Computed values

compound, symmetry, functional, isochoric specific heat at 298 K [J/(g K)]
cupromolybdite (Cu3Mo2O9), -, r2SCAN, 0.504
CoO, R-3m, r2SCAN+U, 0.554
orthorhombic Ho2SiO4S, No. 57, r2SCAN, 0.327
tetragonal Ba2Sr2As2O, No. 139, r2SCAN+rVV10, 0.271
Ba8Te4Se3S, R-3m, r2SCAN+rVV10, 0.209
triclinic BaMo(BO3)2, No. 2, r2SCAN+U, 0.463
beta-PtO2, Pnnm, r2SCAN, 0.230
monoclinic BaVF7, No. 11, r2SCAN, 0.570